Within PBE+D3(BJ), GaSb3STe2Se3 (Cm) is found to have an average of the 5 shortest interatomic distances from the Ga site of 2.664 Å.
Within r²SCAN, Ba4Y2ScGaSe10 (Cm, monoclinic) is found to have an average of the 5 shortest interatomic distances from the Ga site of 2.715 Å.
GaSb3Se3Te3 (Cm, monoclinic) was studied in PBE+D3(BJ), where its average of the 5 shortest interatomic distances from the Ga site equals 2.936 Å.